Computed values

Compound & Space group & Method & Theoretical energy band gap [eV] \\
\hline
BaPdTe & I41md & r2SCAN & 0.55 \\
TiGe & P4/mmm & HSE12+SOC & 0.00 \\